At the PBEsol (partly with r2SCAN force constants) + T-matrix and Boltzmann transport level, nickel incorporated on the gallium sublattice (NiGa) in beta-gallia (octahedral Ga site, +1 charge state, free-carrier scattering neglected, defect concentration 1×10²⁰ cm⁻³) (remark: the same calculation in r2SCAN missed its lab check on dopants that give free carriers; the defect's scattering is probably a little low; the change in the bonds probably reaches beyond the atoms calculated; the longest shear waves are probably too slow) shows a mean inverse phonon lifetime at 1 THz from defect-induced force-constant changes alone of 0.18 ns⁻¹. At the r2SCAN + T-matrix and Boltzmann transport level, tungsten incorporated on the carbon sublattice (WC) in 4H-silicon carbide (4H, W on the C(h) site, off-center (interstitial–vacancy-like), q = +3, 1 unpaired electron, 1×10²⁰ cm⁻³, no free-carrier scattering) (remark: this method missed its lab check on dopants that give free carriers; the defect's scattering is probably a little low; leaves out scattering by the defect's spin or reorientation) shows a mean inverse phonon lifetime at 2 THz from defect-induced force-constant changes alone of 0.74 ns⁻¹, a mean inverse phonon lifetime at 3 THz from defect-induced force-constant changes alone of 5.8 ns⁻¹, a mean inverse phonon lifetime at 4 THz from defect-induced force-constant changes alone of 63 ns⁻¹, a mean inverse phonon lifetime at 6 THz from defect-induced force-constant changes alone of 78 ns⁻¹, a mean inverse phonon lifetime at 8 THz from defect-induced force-constant changes alone of 200 ns⁻¹ and a mean inverse phonon lifetime at 12 THz from defect-induced force-constant changes alone of 220 ns⁻¹.